Ir(CH2CHCH2)(CO)3* → Ir(CO)3* + CH2CHCH2* on Ir(211) was studied in optB88-vdW//rev-vdW-DF2 (remark: this method puts whole depositions too far uphill), where its reaction energy (each species adsorbed separately) equals -2.44 eV.
Within RPBE, the (11-24) twin interface in TaN (WC type) (remark: not checked against measurements) is found to have a grain boundary energy of 2.339 J/m².
Within transition-state theory on ωB97M-V//r2SCAN+rVV10, the reaction [C11H19O2]* + HfCp(NMe2)3 → NMe2* + [C11H19O2]Hf(C5H5)(NMe2)2 (HfCp(NMe2)3 = (cyclopentadienyl)tris(dimethylamido)hafnium) at a full inhibitor layer of 2,2,6,6-tetramethyl-3,5-heptanedione (enol) (bound by Hthd + OH* → C11H19O2* + H2O; 1.4 per nm²) on amorphous SiO2 with 4.1×10¹⁴ OH/cm² (10 Pa gas pressure, 1.45 nm² cell) (remark: not checked against measurements; from a constrained structure, not a true saddle; one patch of a glass that a learned potential made; the reference layer relaxed to a lower form; the slab has a lower form; with estimated vibrations) is found to have a log10 of the rate constant of the reaction from the adsorbed state in s⁻¹ (250 °C) of -31.0.
Within LC-ωPBE-D3(BJ)/SMD//B3LYP-D4, the aqueous cleavage of the Sc-O bond of Sc(OH)F(H2O)-OSc(OH)2(H2O) (a cluster model of Sc2O3) by HCl (3 further explicit waters, etchant at 1 mol/L, its parts already together, a path on which the metal first binds the new group) (remark: this method missed its lab check; the change with temperature is unreliable; the metal has fewer neighbors than in many solids, so may react far more easily than its film; the metal may hold too few waters; ωB97M-V's barriers on metals are below measured ones; forms with a further bridge, which can be much lower, were left out) is found to have a log10 of the Eyring rate per bond in s⁻¹ (80 °C, 1 mol/L of preassociated etchant) of 4.7.
Within HSE06 on r2SCAN+rVV10 geometries, charge-compensated Sc-doped tetragonal Hf0.5Zr0.5O2 (P42/nmc) with Sc on 6.25% of cation sites and vacancies on 1.56% of O sites (0% biaxial strain relative to the polar phase's (001) plane, lowest-energy orientation for this phase, one Hf15Zr15Sc2O63 SQS cell) (remark: not checked against measurements) is found to have a highest filled level relative to the polar Pca21 film's (aligned at the anions) of -0.12 eV and a lowest empty level relative to the polar Pca21 film's (aligned at the anions) of 0.44 eV.
Within r2SCAN, ScPdZn (Cmcm) (r2SCAN structure, axes a < c < b) is found to have a ballistic conductance per area (across the (001) plane) of 0.595 ×10¹⁵ S/m², a ballistic conductance per area (across the (100) plane) of 0.677 ×10¹⁵ S/m², a ballistic conductance per area (across the (010) plane) of 0.563 ×10¹⁵ S/m², a ballistic conductance per area (across the (110) plane) of 0.671 ×10¹⁵ S/m², a ballistic conductance per area (across the (101) plane) of 0.614 ×10¹⁵ S/m² and a ballistic conductance per area (across the (011) plane) of 0.563 ×10¹⁵ S/m².
rutile TiO2 with 2 Sc_Ti and 1 V_O per 8-f.u. cell (film orientation: (001), biaxial strain: 0%, configuration: lowest-energy found, space group: Imm2, axes: ideal rutile (a ≤ b), single domain, T: 0 K, strain fixed) was studied in LDA (remark: the same calculation in r2SCAN+rVV10 missed its lab check; undoped rutile TiO2 comes out much too soft), where its permittivity between fields of ±1 MV/cm (normal to the film) equals 38.8, its polarization induced by 1 MV/cm (normal to the film) equals 3.35 μC/cm² and its energy density stored at 1 MV/cm (normal to the film) equals 1.67 J/cm³.
Interstitial H in BN (F-43m) (neutral, 1 unpaired electron, 1e20 defects/cm³) was studied in r2SCAN + T-matrix and Boltzmann transport (remark: this method missed its lab check; leaves out scattering by the defect's spin or reorientation), where its reduction of the lattice thermal conductivity at 300 K equals 34 % and its added thermal resistivity at 300 K equals 0.64 m K/kW.
Within PBEsol, the S adatom on the (111) surface of Pt (Fm-3m) (S in an hcp site at the close-packed B-type step (triangular microfacet) of unreconstructed vicinal (332), coordinated to 1 step-edge Pt and 2 terrace Pt, terrace width 12.8 Å, one S per 8.3 Å of step) (remark: not checked against measurements; on a coarse k-mesh; may be a saddle) is found to have an energy above its best site at the step of 0.27 eV.
a superlattice built from repeated rutile TiO2/HfO2 (101) bilayers (unstressed stack of alternating 1- and 1-cation-plane slabs, Pc space group, ideal rutile coordinate system) was studied in r2SCAN+rVV10 (remark: this method missed its lab check; the cell is polar, so this may be a frozen ferroelectric's response; undoped rutile TiO2 comes out much too soft), where its soft-mode frequency along a equals 212 cm-1, its soft-mode frequency along b equals 138 cm-1, its soft-mode frequency along c equals 239 cm-1, its soft-mode share of the ionic permittivity along a equals 0.74, its soft-mode share of the ionic permittivity along b equals 0.14 and its soft-mode share of the ionic permittivity along c equals 0.68.
The reaction C3H7Cl2OSi* + H2 → C3H8Cl2OSi + H* at a full inhibitor layer of trichloro(propyl)silane (bound by Si(nPr)Cl3 + H* → SiC3H7Cl2* + HCl; 2.7 per nm²) on amorphous Al2O3 with 7.2×10¹⁴ OH/cm² (simulation cell cross-section 1.11 nm²) was studied in HSE06-D3(BJ)//r2SCAN+rVV10 (remark: r2SCAN+rVV10 missed its lab check on layers' densities and losses; one patch of a glass that a learned potential made; the slab has a lower form), where its activation barrier (from the adsorbed state) equals 2.17 eV, its transition-state energy (relative to the separated reactants) equals 2.04 eV, its reaction energy (from the separated reactants to the adsorbed products) equals 1.99 eV, its reaction energy (from the separated reactants to the separated products) equals 2.46 eV and its desorption energy of the gaseous product equals 0.47 eV.
Within r2SCAN, the B-B pair (BMg–BMg) in MgO (charge 0, C2 symmetry, local vibrational mode: the 3rd highest of 6, shared by the defect's B and B) (remark: its lab check passed, but had no case like this; the structure may be metastable in r2SCAN) is found to have a harmonic wavenumber of 827 cm-1 and a harmonic wavenumber (¹⁰B in place of ¹¹B at both of the defect's B) of 850 cm-1.
[Sn(HPO4)(OH)4(H2O)]2− in water (octahedral, singlet, ligand bound by 1 phosphoryl O, protonated at phosphoryl O; ligand, in any protonation state: phosphate) was studied in B3LYP-D4/C-PCM with no outer waters, where its highest harmonic wavenumber equals 3799 cm-1.
The Sn-C pair (Sn_Si–C_i) in Si (charge -1, spin 1/2, about Cs symmetry, nucleus: Si with 4 Si at 2.35 to 2.36 Å, 4.17 Å from the atom with the most spin) was studied in r2SCAN on HSE06 geometries (remark: probably depends on the cell's size), where its net spin on the atom (in its Voronoi cell) equals 0.002 electrons.
the gas-phase dissociative electron attachment e⁻ + Si(NMe2)2(OH) → Si(NMe2)2 + OH⁻ was studied in B2GP-PLYP-D3(BJ)//ωB97X-D3(BJ) (remark: not checked against measurements), where its thermochemical threshold energy at 0 K equals 1.72 eV.
Within r2SCAN+rVV10, Ge substitutional at the S site of freestanding single-layer 1T-HfS2 (remark: such values missed their lab check) is found to have a transition level above valence band (0/-1) of 1.47 eV, a transition level below conduction band (0/-1) of 0.16 eV, a transition level relative to the vacuum level (0/-1) of -5.24 eV, a transition level above valence band (-1/-2) of 1.82 eV, a transition level below conduction band (-1/-2) of -0.20 eV and a transition level relative to the vacuum level (-1/-2) of -4.89 eV.